Calculated properties

Sr2IrAl (R3m) was studied in DFT (r2SCAN), where its net spin moment equals 0.00 Bohr magnetons per atom. Within r2SCAN+rVV10, rock-salt manganese(II) sulfide is found to have a net spin moment of 0.00 Bohr magnetons per atom. intermetallic Zr₆TcBi₂ (P6̄2m, #189) was studied in DFT (r2SCAN) (remark: the magnetic order is undecided), where its net spin moment equals 0.07 Bohr magnetons per atom. Within DFT (r2SCAN), cubic zinc telluride is found to have a net spin moment of 0.00 Bohr magnetons per atom. Within DFT (r2SCAN), Ni₅ZnSe (nickel zinc selenide) (P4/mmm, #123) is found to have a net spin moment of 0.00 Bohr magnetons per atom. Within DFT (r2SCAN), ZrSnO₄ (zirconium tin oxide) (Pca2₁, #29) is found to have a net spin moment of 0.00 Bohr magnetons per atom. Al2 As5 Cu1 Ge2 (C2, #5) was studied in r2SCAN+rVV10, where its net spin moment equals 0.00 Bohr magnetons per atom. Within DFT (r2SCAN), Na2AgBi2 (Amm2) is found to have a net spin moment of 0.00 Bohr magnetons per atom. intermetallic HfTaRe₂ (Fm3̄m, #225) was studied in DFT (r2SCAN), where its net spin moment equals 0.00 Bohr magnetons per atom. As1 Ca3 Cl3 (Pm3̄m, #221) was studied in r2SCAN+rVV10, where its net spin moment equals 0.00 Bohr magnetons per atom. Cs2 S1 Se1 Te1 (Cc, #9) was studied in r2SCAN+rVV10, where its net spin moment equals 0.00 Bohr magnetons per atom. Within DFT (r2SCAN), arsenopyrite-type FeAsTe is found to have a net spin moment of 0.00 Bohr magnetons per atom. vacancy-ordered double perovskite rubidium hexachlorozirconate (Fm3̄m, #225) was studied in r2SCAN+rVV10, where its net spin moment equals 0.00 Bohr magnetons per atom. PdNb2Se5 (C2/m) was studied in r2SCAN+rVV10, where its net spin moment equals 0.00 Bohr magnetons per atom. CaGa₂I₄ (calcium gallium iodide) (C2/m, #12) was studied in r2SCAN+rVV10, where its net spin moment equals 0.00 Bohr magnetons per atom. Br2 Na5 P1 S4 (Amm2, #38) was studied in r2SCAN+rVV10, where its net spin moment equals 0.00 Bohr magnetons per atom. Within r2SCAN+rVV10, alpha-zirconium diiodide (P2₁/m, #11) is found to have a net spin moment of 0.00 Bohr magnetons per atom. Within DFT (r2SCAN), low-cristobalite aluminium phosphate (C222₁, #20) is found to have a net spin moment of 0.00 Bohr magnetons per atom. Within r2SCAN+rVV10, KSrRhH6 (F-43m) is found to have a net spin moment of 0.00 Bohr magnetons per atom. Within DFT (r2SCAN), YNiP (yttrium nickel phosphide) (I4₁md, #109) is found to have a net spin moment of 0.00 Bohr magnetons per atom. Within DFT (PBEsol), K₄MgMoN₄ (potassium magnesium molybdenum nitride) (Pban, #50) is found to have a net spin moment of 0.00 Bohr magnetons per atom. intermetallic LiAg₂Al₅ (R3̄m, #166) was studied in DFT (r2SCAN), where its net spin moment equals 0.00 Bohr magnetons per atom. Within r2SCAN+U, PbNi₃O₆ (lead nickel oxide) (R3, #146) is found to have a net spin moment of 0.00 Bohr magnetons per atom. Within r2SCAN+rVV10, Hg(CNO)2 (R-3m) is found to have a net spin moment of 0.00 Bohr magnetons per atom.